Computed values

Crystal & Symmetry & System & Method & Result \\
\hline
NbTaHfC₃ & Imm2 & -1.5% uniaxial strain along [100] & SevenNet-0 (machine-learned potential) & lowest q = 0 optical phonon frequency ν_opt (minus sign if imaginary) 85.49 cm-1 \\
Ti2Ru3In & P4/mmm & - & PBEsol & ρλ perpendicular to the c-axis 14.73 10⁻¹⁶ Ω m²; bulk resistivity × MFP, c direction 11.88 10⁻¹⁶ Ω m²; ν_VRH 0.301; longitudinal sound speed in the polycrystalline material 5.993 km/s; aggregate shear-wave velocity V_S 3.195 km/s; elastic-constant Debye temperature T_D 432.7 K \\
VP₂ & C2/m & - & LDA & mean atomic volume 13 Å^3/atom \\
Sc3Al2AgSe8 & R3m & - & PET-MAD-S 1.6 (machine-learned potential) & Hill-averaged shear modulus G_H 22.30 GPa; Young's modulus E in the Hill approximation 59.98 GPa; highest phonon frequency at q = 0 for the cell used in the calculation 337.1 cm-1; mixing enthalpy with respect to F4̄3m Sc₅AgSe₈ and F4̄3m Al₅AgSe₈ -2.723 meV atom⁻¹; ν_VRH 0.345; longitudinal sound speed in the polycrystalline material 4.514 km/s \\